DFT results

Calculations on intermetallic PdAu5 in Cmmm, orthorhombic with DFT-PBEsol (remark: without LO-TO splitting) yield a highest phonon wavenumber at q = 0 (without LO–TO splitting) of 169 1/cm.

Calculations on Heusler TiCo2Ge with DFT-PBEsol (remark: without LO-TO splitting) yield a highest phonon wavenumber at q = 0 (without LO–TO splitting) of 260 1/cm.